Computed values

| crystal | symmetry | case | functional | DOS within ~0.4 eV of EF [states/eV per atom] | spin polarisation near the Fermi level [%] |
|---|---|---|---|---|---|
| MnFe3PdNi | Pm | cobalt-on-palladium substitution (CoPd), substituted fraction x = 1/6 | r2SCAN | 0.664 | -60.03 |